First-principles data

r²SCAN gives Na3Mn2TaSe6 [C2/m] a mean Na Bader volume of 9.4 Å^3, a mean Mn Bader volume of 12.5 Å^3, a mean Ta Bader volume of 13.5 Å^3 and a mean Se Bader volume of 33.4 Å^3.

r2SCAN+rVV10 predicts that tetragonal LaIn2Sb [P4/mmm, tetragonal] has a mean La Bader volume of 23.1 Å^3, a mean In Bader volume of 26.4 Å^3 and a mean Sb Bader volume of 32.8 Å^3.

r²SCAN gives orthorhombic Mg2Pt5Si3 [Cmc21, orthorhombic] a mean Mg Bader volume of 5.4 Å^3, a mean Pt Bader volume of 22.0 Å^3 and a mean Si Bader volume of 10.5 Å^3.

r²SCAN gives Ba2HgCrO6 [P-1] a mean Ba Bader volume of 25.0 Å^3, a mean Hg Bader volume of 26.6 Å^3, a mean Cr Bader volume of 7.3 Å^3 and a mean O Bader volume of 16.6 Å^3.